Computed values

formula  symmetry  system  theory  remark  result
trigonal VNbCSn  P3̄m1, No. 164  Cr-for-vanadium substitution, 1 of 8 replaced  vdW-DF2  doubtful: it includes the strain energy of another functional's geometry  energy of substitution 0.68 eV
RuZnSn4  I4/mcm  neutral Sn-on-Zn antisite, 24-atom cell  r2SCAN  -  mean radial shift ⟨Δr⟩ of the defect's first neighbours (negative if inward) 0.080 Å; largest displacement magnitude among host-lattice atoms 0.116 Å
tetragonal PdPtSc₂  P4/mmm, No. 123  Mn-for-Sc substitution, 1 of 16 replaced  r2SCAN  -  unit-cell parameter a 4.613 Å; lattice parameter c 3.307 Å; ⟨d⟩ from the doped site to its 8 NNs 2.855 Å; relative change in mean atomic volume -0.931 %
cubic CuPt₇  Fm3̄m, No. 225  Sb-for-Cu substitution, 1 of 4 replaced  OFR2  doubtful  electronic density of states near the Fermi level (within about 0.4 eV) 1.119 states/eV per atom
Ge5S2Se2Te  R3m  neutral S vacancy (site 1 of 2), 40-atom cell  PBEsol0+SOC  doubtful  calculated largest Eg near the Fermi energy 0.421 eV
triclinic Ga₂Au₈Mg  P1̄, No. 2  neutral antisite Mg on the Ga sublattice, relative to the pure elements, supercell of 33 atoms  LDA  doubtful: it includes the strain energy of another functional's geometry  E_f -1.13 eV
tetragonal ordered In₀.₆Al₀.₄N  I4̄m2, No. 119  neutral missing Al atom, 50-atom host supercell  LDA  -  cell spin magnetic moment 3 μB; largest atomic spin magnetic moment 0.640 μB
tetragonal ordered Ta₂.₅Nb₀.₅Rh  P4̄m2, No. 115  -  HSE06  -  electronic density of states near the Fermi level (within about 0.4 eV) 0.450 states/eV per atom